Computed values

CdCl2-type CoCl2 by HSEsol (remark: of the electrons alone, at long wavelengths) → refractive index n 1.80, birefringence δ 0.259; vs measured: refractive index = 1.51 (at 630 nm)